Simulation summary

Within r²SCAN+rVV10, a 5-layer stack of BN in Ab Ba Cb Bc Cb stacking (atomic planes listed from the bottom, A/B/C for anions and a/b/c for cations) (remark: not checked against measurements) is found to have a mean on-site electrostatic potential of layer 5 with respect to that of layer 4 (layers labeled from the bottom) of -26.2 mV and an interlayer electron transfer from layer 4 up to layer 5 of 0.17 ×10¹² cm⁻².